First-principles data

TASK gives model 2 of an N-containing O vacancy near the interface of SiO2 on Si(001) (0.8 Å deep in Si, measured from interface 1) (remark: one site in one model; includes a wider rearrangement of the stack; its depth differs with its charge; the same calculation in HSE06 missed its lab check) an ε(+1/0) − E_VBM, Si of 0.32 eV and an ε(0/-1) − E_VBM, Si of 0.68 eV. TASK predicts that a Si dangling bond (backed by two Si and one O) with added O near the interface of HfO2/SiO2 on Si(001) (in the silicon, 0.6 Å away from interface 1 with SiO2, top (001) face) (remark: one site in one model; one charge is only metastable; a lower structure may be missing; the passivant also bonds to other atoms; the defect moves or rebonds away from this site; the same calculation in HSE06 missed its lab check) has an ε(+1/0) − E_VBM, Si of 1.40 eV. HISS gives a single Si vacancy in the near-interface region of Si3N4 on (111)-oriented Si (Δz = 0.7 Å into Si from interface 1, bonded to 1 N, 3 Si) (remark: one site in one model; a nearby site is lower; a lower state of another sort isn't counted; the same calculation in HSE06 missed its lab check) an ε(0/-1) − E_VBM, Si of 1.00 eV. TASK gives nitrogen vacancy near the Si2N2O/Si(001) interface (0.2 Å deep on the Si side of interface 1, 3 Si bonds at the site) (remark: one site in one model; the same calculation in HSE06 missed its lab check) an ε(0/-1) − E_VBM, Si of 0.51 eV. HISS gives interstitial O near the interface of Hf0.5Zr0.5O2/SiO2 on Si(001) (1.5 Å into the amorphous SiO2 from interface 2, the first interface of SiO2 with Hf0.5Zr0.5O2, bonded to 1 O + 1 Si at charge 0, bonded to 2 Si at charge -2) (remark: one site in one model; a metastable level in HSE06; the defect moves or rebonds away from this site; its depth differs with its charge; the same calculation in HSE06 missed its lab check) an ε(0/-1) − E_VBM, Si of 0.16 eV. TASK gives B occupying a lattice site of Si with additional H near the interface between a film of HfO2 and its Si(001) substrate (in the silicon, 8.6 Å away from interface 1 with HfO2, top (001) face) (remark: one site in one model; one charge is only metastable; the same calculation in HSE06 missed its lab check) an ε(0/-1) − E_VBM, Si of 1.20 eV.